Calculated properties

formula	space group	case	theory	remark	result
Ru(acac)2(CO)2 adsorbed on Ru(10-15) precovered with 5.9 NH per nm²	-	1.69 nm² cell, acac: acetylacetonate	RPBE//rev-vdW-DF2	the same calculation in rev-vdW-DF2 missed its lab check on clean surfaces; the search may have missed a lower arrangement of the layer	adsorption energy (negative if bound) 0.46 eV
Cl diffusion into the Al-terminated θ-CuAl$_2$(001) surface	-	1.4 Cl atoms/nm², from its most stable site up to 2.15 Å deep to that 2.15 to 5 Å deep	BEEF-vdW on rescaled rev-vdW-DF2 geometries	not checked against measurements	overall barrier (without zero-point energy) 0.65 eV
single Zr adatom on the Pt(100) surface	-	-	transition-state theory on r²SCAN+rVV10	this method missed its lab check on barriers	rate per path of hopping in the easiest direction (25 °C) 8.3e-13 s⁻¹; rate per path of hopping in the easiest direction (100 °C) 7.1e-08 s⁻¹; rate per path of hopping in the easiest direction (250 °C) 0.030 s⁻¹; rate per path of hopping in the easiest direction (400 °C) 40 s⁻¹
encounter complex in the gas-phase silyl-transfer reaction between InCl$_3$ and Si$_2$Cl$_6$ yielding In(SiCl$_3$)Cl$_2$ and SiCl$_4$	-	singlet	r²SCAN-D4//ωB97X-D3(BJ)	not checked against measurements	enthalpy at 298 K relative to the separated reactants -25.1 kJ/mol
Si(111), with one OH on each top Si atom	-	ordered monolayer of the aminosilane C10H17NSi (O-H* + R-SiMe2(NMe2) → O-SiMe2R* + HNMe2, R = phenyl)	r²SCAN+rVV10 on rev-vdW-DF2 geometries	not checked against measurements; a small difference, which magnifies errors	reaction energy per added molecule (on going from 2.23 to 2.61 per nm², negative if favourable) -0.5 eV
non-crystalline In-Zn oxide of metal composition In:Zn = 1:5	-	O atom (bonded to 1 In and 3 Zn; 3.44 Å from the defect) at interstitial H (charge -1; as a hydroxyl; nearest metals Zn at 2.4 Å, Zn at 2.4 Å, Zn at 2.7 Å, Zn at 2.7 Å and Zn at 3.0 Å)	HSE06 on r²SCAN geometries	such values missed their lab check; a learned potential made the glass; it may ionize in a larger cell; metals trap two of the electrons, and in HSE06 such forms are almost never as stable as charge +1; includes a lasting rearrangement of the glass	quadrupole coupling C_Q of ¹⁷O 2.75 MHz
beta-gallium(III) oxide	#12	calcium-vacancy pair ($\mathrm{Ca_{Ga}}$–$\mathrm{V_{Ga}}$), on the Ga site with 4 O neighbours at a mean 1.84 Å and the Ga site with 4 O neighbours at a mean 1.84 Å, net spin 4 μB at charge +2 and 3 μB at charge +1, in a metastable form at charge +1	r²SCAN	it has rearranged away from the named sites; one charge is never the lowest (negative U); the same atoms are lower as another defect; the spin is unsure; one charge would lose its carrier to a band; such values missed their lab check	effective phonon energy (charge +2, along the +2/+1 configuration coordinate) 30 meV; relaxation energy (charge +1, from the geometry of charge +2) 0.83 eV; Huang Rhys factor (charge +1, from the geometry of charge +2) 18; effective phonon energy (charge +1, along the +2/+1 configuration coordinate) 37 meV
a 2-atom Ag cluster on bare RuO2(110)	-	lowest heaped or upright form	PBEsol	the slab's magnetism may be an artefact	shortest Ag-Ag distance within the cluster 2.54 Å; shortest distance to a surface O atom 2.10 Å; net Bader charge on the cluster 0.23 e; net Hirshfeld spin moment on the cluster 0.1 μB; adhesion energy against the free cluster frozen in this shape (positive if bound) 0.82 eV
zirconium	#194	gallium diffusion via vacancies, on Zr's site, paired with a vacancy of Zr	optB86b-vdW on r²SCAN geometries	the same calculation in r2SCAN missed its lab check on differences between solutes	activation energy of diffusion with equilibrium vacancies 3.02 eV; activation energy of diffusion at a fixed vacancy concentration 0.85 eV
amorphous oxide with a metal composition of In:Ga:Zn = 3:2:1	-	In atom (bonded to 5 O; 3.83 Å from the defect) at interstitial H (charge -1; as H on metal; nearest metals Ga at 1.5 Å, In at 2.3 Å, Ga at 3.4 Å, Ga at 3.7 Å and Zn at 3.8 Å)	r²SCAN	such values missed their lab check, which had only other elements; a learned potential made the glass; usually not the lowest form at this charge; includes a lasting rearrangement of the glass	quadrupole coupling C_Q of ¹¹⁵In -208 MHz; field-gradient asymmetry η 0.89
(0001) surface of β-Si$_3$N$_4$ bearing 6.0 NH$_2$ and 6.0 NH per square nanometer	-	band of the symmetric N-H stretch of weakly hydrogen-bonded NH2 bonded to Hf and Si (one mode per cell) at the reacting site before the step N-Hf(NH2)(NMe2)2* + NH3 → N-Hf(NH2)2(NMe2)* + HNMe2 (earlier: Hf(NMe2)4 binds at N-H and loses NMe2 as HNMe2, then NH3 replaces the grafted group's NMe2 with NH2, releasing HNMe2), 1.5 nm² cell	r²SCAN+rVV10	such values missed their lab check in r2SCAN+rVV10	harmonic wavenumber 3455 cm-1; harmonic wavenumber with D in place of H 2500 cm-1
bare La$_2$O$_3$(0001) in its hexagonal polymorph	-	ordered monolayer of the thiol C12H26S (R-SH → RS* + H*, R = dodecyl, H* on a surface anion), 3.74 molecules per nm², 2 per cell	BEEF-vdW on rev-vdW-DF2 geometries	not checked against measurements; includes a rearrangement of the surface	reaction energy per molecule (from the uncoated surface and the gas, negative if favourable) -1.86 eV
Ga on Zr's site in amorphous Zr41Si11N48	-	mean over sites	PBEsol on r²SCAN geometries	not checked against measurements; a learned potential made the glass; sites were chosen for an easy hop of the host's atom	barrier to hop into a neighbouring Zr vacancy 0.71 eV
O vacancy with added N near the amorphous SiO$_2$/amorphous InGaZnO$_4$ interface	-	1.2 Å into the amorphous InGaZnO4 from interface 2	HISS	one site in one model; shallow levels aren't counted; the defect moves or rebonds away from this site; includes a wider rearrangement of the stack; a more oxidized form may be more stable; a charge that is stable in HSE06 wasn't tried in r2SCAN	stable charge with the Fermi level at the VBM of amorphous InGaZnO4 5 e
gaseous WOCl4(thf)⁻	-	doublet, anion of: tetrachlorooxo(tetrahydrofuran)tungsten	ωB97X-D3(BJ)	-	shortest W-O distance (center to ligand) 1.672 Å; longest W-O distance (center to ligand) 2.416 Å; W-Cl distance (center to ligand) 2.384 Å; smallest Cl-W-Cl angle 88 degrees; largest Cl-W-Cl angle 161 degrees; smallest Cl-W-O angle 80 degrees
SiH$_3$Cl* → SiH$_2$Cl* + H* on Ni/Si-terminated NiSi(111) with 1.9 EtCp/nm² preadsorbed	-	1.54 nm² cell	r²SCAN+rVV10//rev-vdW-DF2	the same calculation in rev-vdW-DF2 missed its lab check on clean surfaces' barriers; no saddle, as the path falls straight to the products	energy of the proposed path's top above the separately adsorbed products 1.34 eV; energy of the proposed path's top relative to the gas-phase reactant -0.51 eV